Computed values

a-TiO2 with an OH site density of 4.1 sites/nm², reaction O-H* + Ti(NMe2)4 → O-Ti(NMe2)3* + HNMe2 (Ti(NMe2)4 = tetrakis(dimethylamido)titanium) at a full inhibitor layer of (dimethylamino)trimethylsilane (bound by SiMe3(NMe2) + H* → SiC3H9* + C2H7N; 3.4 per nm²), less one molecule per cell,, 10 Pa gas pressure, 1.46 nm² cell by transition-state theory on optB88-vdW//r2SCAN+rVV10 (remark: not checked against measurements; one patch of a glass that a learned potential made; with estimated vibrations) -> log10 of the rate constant of the reaction from the adsorbed state in s⁻¹ (250 °C) 11.5, log10 of the reverse rate constant in s⁻¹ (250 °C) 9.1, log10 of the reaction probability per collision (250 °C) 0.0
the reaction H2* → 2 H* on Mo(110) precovered with 2.3 C6H6 per nm², 1.75 nm² cell by optB88-vdW//rev-vdW-DF2 (remark: the same calculation in rev-vdW-DF2 missed its lab check on clean surfaces' barriers) -> activation barrier from the adsorbed reactant 0.05 eV, reverse activation barrier from the separately adsorbed products 0.97 eV, energy of the transition state relative to the gas-phase reactant -0.33 eV
initially unpassivated palladium (110) surface with chlorine adsorbed to an areal density of 7.0 atoms/nm², removal of one surface atom as PdCl2(g), A = 0.86 nm² per surface cell by rev-vdW-DF2//r2SCAN+rVV10 (remark: not checked against measurements; an upper bound; its electronic state is in doubt; r2SCAN+rVV10's magnetism here may be an artefact) -> removal energy (at the easiest site found, with any ligands taken from the surface) 4.22 eV
slab model of the antipolar orthorhombic Pbca HfO2 (201) surface (free-standing, 8 cation layers), orientation given in the axes of a 10.0 × 5.2 × 5.0 Å cell, both faces clean by r2SCAN+rVV10 (remark: not checked against measurements) -> spacing between cation layers 1 and 2 (counted from the surface, mean of both faces) 1.679 Å, spacing between cation layers 2 and 3 (counted from the surface, mean of both faces) 1.764 Å, spacing between cation layers 3 and 4 (counted from the surface, mean of both faces) 1.781 Å, spacing between cation layers 4 and 5 (counted from the surface, mean of both faces) 1.750 Å
amorphous MoO3 with 4.1 OH per nm² (a model of molybdenum's native oxide), MoO2Cl2 adsorbed on a full inhibitor layer of 3-hexyne (bound by hexyne + H* → C6H11*; 2.7 per nm²), less one molecule per cell,, 1.46 nm² cell by r2SCAN+rVV10 (remark: not checked against measurements; one patch of a glass that a learned potential made) -> molecular adsorption energy (negative if bound) -0.72 eV
conversion of one adsorbed N2H4 to 2 adsorbed NH2 species on the rhodium (111) surface precovered by CH2CHCH2 at an areal density of 2.0 per nm², lateral cell area: 1.01 nm² by rev-vdW-DF2 (remark: this method missed its lab check on clean surfaces' barriers) -> activation barrier from the adsorbed reactant 0.32 eV, reverse activation barrier from the separately adsorbed products 1.80 eV, energy of the transition state less that on the clean surface, both relative to the gas 0.30 eV
diamond cubic Si in Fd-3m, Pd on Si's site next to interstitial H, charge 0, spin 1/2, about C1 symmetry, nucleus: Si with 3 Si at 2.33 to 2.37 Å, 1 Pd at 2.41 Å and 1 H at 2.57 Å, with the most spin by hybrid DFT (HSE06) (remark: the isotropic part lacks core polarization) -> principal ²⁹Si hyperfine value (smallest in size) -123 MHz, principal ²⁹Si hyperfine value (middle in size) -123 MHz, principal ²⁹Si hyperfine value (largest in size) -213 MHz
gas-phase dissociative electron attachment e⁻ + AlH3(PMe3) → AlH2(PMe3) + H⁻ by ωB97M-V//ωB97X-D3(BJ) (remark: not checked against measurements) -> thermochemical threshold energy at 0 K 2.92 eV
reduced-density amorphous InGaZnO4 (ρ = 5.24 g cm⁻³), O atom (bonded to 1 In and 2 Ga; 2.48 Å from the defect) at interstitial H (charge -1; as H on metal; nearest metals Ga at 1.6 Å, Ga at 1.8 Å, Ga at 2.6 Å, Zn at 2.7 Å and Zn at 3.4 Å) by DFT (r2SCAN) (remark: such values missed their lab check; a learned potential made the glass; usually not the lowest form at this charge) -> quadrupole coupling C_Q of ¹⁷O 5.23 MHz, field-gradient asymmetry η 0.26
Ir in Fm-3m, Cr substitutional by RPBE (remark: it's magnetic in only some functionals) -> local magnetic moment of the Cr defect atom along the cell's 1.51 μB
(101) surface of α-cristobalite SiO2 bearing 2.4 trimethylsiloxy and 2.4 OH groups per square nanometer, F atom (bonded to C of the surface) of reacted ClF3 (split into CH3Cl (with CH3 from the slab, with no bond to the surface), CH3F (with CH3 from the slab, with no bond to the surface) and 2 × F (on Si)), adsorption density 0.61 nm⁻² by PBEsol ΔSCF on r2SCAN+rVV10 geometries (remark: not checked against measurements; one of several forms of this termination; other products may be lower) -> core-level F 1s binding-energy shift (relative to F bonded to Cl in gaseous ClF3, the mean over its unlike such atoms) -1.53 eV
amorphous Si3N4 with areal densities of 4.3 × 10¹⁴ NH2/cm² and 4.3 × 10¹⁴ NH/cm², surface Si atom (bonded to 3 N, and to O of the adsorbate; 2.2 Å below the adsorbate-free surface's top heavy atom) beside reacted MeCHO (inserted into a surface Si-N bond), adsorption density 0.86 nm⁻² by PBEsol ΔSCF on r2SCAN+rVV10 geometries (remark: its lab check passed, but had no case like this; one small patch, and a learned potential made the glass; the surface is metastable, as it has a lower form; other products may be lower) -> core-level Si 2p3/2 binding energy (from the vacuum level of the adsorbate-free surface, calibrated to one measured line) 105.11 eV, core-level Si 2p3/2 binding-energy shift (relative to the substrate's own line) 0.00 eV